dried amorphous SiO2, with strained, exposed Si and 1.4 free OH per nm², reaction O-H* + PH3 → O-PH2* + H2, 1.45 nm² cell, gas at 10 Pa
functional: transition-state theory on optB88-vdW//r2SCAN+rVV10
remark: r2SCAN+rVV10 missed its lab check on sticking probabilities; one patch of a glass that a learned potential made; other bonds change too; the slab has a lower form; with estimated vibrations
log10 of the site-normalised net rate (s⁻¹) at 150 °C, parallel reactions not considered: -28.9
log10 of the site-normalised net rate (s⁻¹) at 250 °C, parallel reactions not considered: -23.4
log10 of the site-normalised net rate (s⁻¹) at 350 °C, parallel reactions not considered: -19.6
log10 of the site-normalised net rate (s⁻¹) at 450 °C, parallel reactions not considered: -16.8

pristine Cu(111), (cyclopentadienyl)tris(dimethylamido)hafnium adsorbed on a full inhibitor layer of iodoethane (bound by EtI → C2H5* + I*; 2.7 per nm²), 1.48 nm² cell
functional: r2SCAN+rVV10
nearest-neighbor distance from the molecule's Hf to inhibitor I: 4.29 angstrom
precursor Hf height relative to the top of the undisturbed layer (highest heavy atom): 3.8 angstrom
net Bader charge on the adsorbed molecule: -0.02 e